O vacancy near the Si(110)/nitrided SiO2 interface, 2-coordinated site (all Si) in amorphous SiO2, 3.4 Å away from interface 1
functional: TASK
remark: one site in one model; the same calculation in HSE06 missed its lab check
effective electron correlation energy, U_eff, of the defect in charge state +1: -1.53 eV

carbon interstitial (C_i) in the vicinity of the SiO2–4H-SiC(11-20) interface, at a depth of 4.6 Å in amorphous SiO2 from interface 2, first shell of 1 O + 1 Si for defect charge +2 and 1 O + 2 Si for -2
functional: HISS
remark: one site in one model; includes a wider rearrangement of the stack; its rebonding leaves an atom further out short of a bond; not converged with the cell's size; the same calculation in HSE06 missed its lab check
effective electron correlation energy, U_eff, of the defect in charge state +1: -1.49 eV

O atom in an interstitial position near the boundary between monoclinic HfO2(001) and amorphous SiO2, 5.2 Å past interface 2 into the amorphous SiO2, for q = +1 bound to 1 O + 2 Si, for q = -2 bound to 2 Si
functional: TASK
remark: one site in one model; the defect moves or rebonds away from this site; not converged with the cell's size; the same calculation in HSE06 missed its lab check
effective electron correlation energy, U_eff, of the defect in charge state -1: -0.37 eV

O-vacancy defect near the interface between HfO2 and GaN(0001), depth 1.9 Å in a-HfO2 from interface 2 with the N face (000-1) of GaN, site with 2 Hf neighbours
functional: HISS
remark: one site in one model; the same calculation in HSE06 missed its lab check
effective electron correlation energy, U_eff, of the defect in charge state 0: 0.08 eV
effective electron correlation energy, U_eff, of the defect in charge state -1: 0.38 eV

O-site N near the a-Al2O3/a-InGa3Zn2O8 interface, 6.3 Å from interface 1 in a-InGa3Zn2O8, coordinated by 1 Ga, 2 In and 1 Zn
functional: TASK
remark: one site in one model; includes a wider rearrangement of the stack; a lower state of another sort isn't counted; not converged with the cell's size; an unsure charge correction; its depth differs with its charge; the same calculation in HSE06 missed its lab check
effective electron correlation energy, U_eff, of the defect in charge state +3: 0.18 eV

a Ge vacancy near the interface of SiO2 on Ge(001), 3.4 Å into the Ge from interface 1, at a site bonded to 4 Ge
functional: r2SCAN meta-GGA
remark: one site in one model; not converged with the cell's size; the same calculation in HSE06 missed its lab check
effective electron correlation energy, U_eff, of the defect in charge state -2: 0.59 eV
effective electron correlation energy, U_eff, of the defect in charge state -3: 0.24 eV

silicon vacancy near the interface between SiO2 and Si0.75Ge0.25(110) strained to the Si lattice, 8.7 Å from interface 1 on the Si0.75Ge0.25 side, site with 4 Si neighbors
functional: HSE06 hybrid DFT
remark: one site in one model; a nearby site is lower; a lower state of another sort isn't counted; this method missed its lab check
effective electron correlation energy, U_eff, of the defect in charge state -1: 0.06 eV

near-interface H interstitial at HfO2 on GaAs(110), 0.2 Å into the GaAs from interface 2, the lower (110) face of GaAs against HfO2, bonded to 1 O at charge +1, bonded to 2 Hf at charge -1
functional: TASK
remark: one site in one model; its depth differs with its charge; the same calculation in HSE06 missed its lab check
effective electron correlation energy, U_eff, of the defect in charge state 0: -1.66 eV

near-interface P vacancy in a pseudomorphic In0.5Ga0.5P/GaAs(001) heterostructure, z = 0.7 Å into In0.5Ga0.5P, with z = 0 at interface 1, site surrounded by 3 Ga and 1 In nearest neighbours
functional: HISS
remark: one site in one model; includes a wider rearrangement of the stack; not converged with the cell's size; the same calculation in HSE06 missed its lab check
effective electron correlation energy, U_eff, of the defect in charge state -2: -0.09 eV

interstitial H near the interface of SiO2 on relaxed Si0.25Ge0.75(001), Si0.25Ge0.75 side of interface 1, 0.4 Å in, coordinated by 2 Si when charged +1 and by 1 Si when charged -1
functional: TASK
remark: one site in one model; its rebonding leaves an atom further out short of a bond; the same calculation in HSE06 missed its lab check
effective electron correlation energy, U_eff, of the defect in charge state 0: -0.52 eV